DFT results

| Crystal | Space group | Functional | Result |
|---|---|---|---|
| Hf-Pd-Al compound HfPd₉Al₂ | #123 | r²SCAN | N(EF) with SOC 0.53 per eV per atom |
| Ta-Zn-Al compound TaZnAl₄ | #47 | r²SCAN | N(EF) with SOC 0.30 per eV per atom; cohesive energy with SOC 4.02 eV atom⁻¹ |
| thallium barium iodide (TlBa₃I₂) | #71 | r2SCAN+rVV10 | N(EF) with SOC 0.63 per eV per atom |
| Ca2AuSn | P4/mmm | r²SCAN | N(EF) with SOC 0.36 per eV per atom |
| tantalum aluminum germanide (Ta₅AlGe₂) | #140 | r²SCAN | N(EF) with SOC 0.11 per eV per atom |
| Hf3Rh2PdGaAl2 | Amm2 | r²SCAN | N(EF) with SOC 0.44 per eV per atom |
| Sr-Au-Zn-Al compound SrAu₂ZnAl | #119 | r²SCAN | N(EF) with SOC 0.48 per eV per atom |
| calcium platinum zinc germanide (CaPtZn₂Ge) | #44 | r²SCAN | N(EF) with SOC 0.43 per eV per atom |
| Ta-Mn-Ru compound TaMnRu₂ | #123 | r²SCAN | N(EF) with SOC 0.40 per eV per atom; cohesive energy with SOC 6.14 eV atom⁻¹ |
| Y2Pt3Zn5 | Cmc21 | r²SCAN | N(EF) with SOC 0.41 per eV per atom; cohesive energy with SOC 3.85 eV atom⁻¹ |
| Ir4SnBi12 | Im-3 | r2SCAN+rVV10 | N(EF) with SOC 0.31 per eV per atom |
| Hf-Cu-Zn compound HfCu₄Zn₅ | #123 | r²SCAN | N(EF) with SOC 0.35 per eV per atom; cohesive energy with SOC 3.02 eV atom⁻¹ |
| hafnium rhodium antimonide (Hf₂Rh₅Sb) | #55 | r²SCAN | N(EF) with SOC 0.06 per eV per atom |
| La-Pt-Zn compound La₃Pt₂Zn₉ | #71 | r²SCAN | N(EF) with SOC 0.42 per eV per atom; cohesive energy with SOC 3.05 eV atom⁻¹ |
| Y-Ir-Ag compound Y₃IrAg₂ | #65 | r²SCAN | N(EF) with SOC 0.63 per eV per atom |
| Au₈GeSb₂ | #12 | r²SCAN | N(EF) with SOC 0.32 per eV per atom |
| barium silver telluride (Ba₂AgTe) | #63 | r2SCAN+rVV10 | N(EF) with SOC 0.72 per eV per atom |
| Ta-Au-Al compound Ta₂AuAl | #47 | r²SCAN | N(EF) with SOC 0.48 per eV per atom |
| Hf-Au-In compound HfAuIn₂ | #123 | r²SCAN | N(EF) with SOC 0.39 per eV per atom |
| HfPd6Ga | P4/mmm | r²SCAN | N(EF) with SOC 0.31 per eV per atom |
| iron distannide | #140 | r²SCAN | N(EF) with SOC 0.18 per eV per atom |
| Pt-Ga compound Pt₂Ga | #51 | r²SCAN | N(EF) with SOC 0.19 per eV per atom |
| Sr-Pd-Au-Al compound Sr₂PdAuAl₄ | #38 | r²SCAN | N(EF) with SOC 0.42 per eV per atom |
| mercury chromium iridium oxide (HgCrIrO₆) | #5 | r²SCAN | N(EF) with SOC 0.17 per eV per atom |